First-principles data

According to PBE, AlNbTiC in P3̄m1, trigonal (under uniaxial strain of +2.4% in the [0001] direction) has a computed E_g of 0.0 eV.
According to HSE06@PBE, Au₃RbSe₂ in P3̄m1, trigonal (+1.5% strain along the [0001] axis, no transverse cell relaxation) has a computed E_g of 2.3 eV.
At the PBE level, BaNiSnTe4 in I-4 shows a computed E_g of 0.0 eV.
According to PBE, NbSe₂F in Amm2, orthorhombic (P = 2 GPa) has a computed E_g of 0.0 eV.
At the HSE06 level, Ga₂B₃As₅ in R3m, rhombohedral shows a computed E_g of 0.9 eV.
At the HSE06@PBE level, Na2Ba2H3F3 in P-4m2 (at 3 GPa) shows a computed E_g of 4.7 eV.
At the PBE0@PBE level, KNaAl2Te4 in I422 (+1.5% uniaxial strain along [001]) shows a computed E_g of 2.8 eV.
As measured, Mg0.5Zn0.5O (alloy) has a band gap of 4.5 eV (film, metastable solid solution). According to HSE06@PBE, MgZnO2 in R-3m has a computed E_g of 4.7 eV.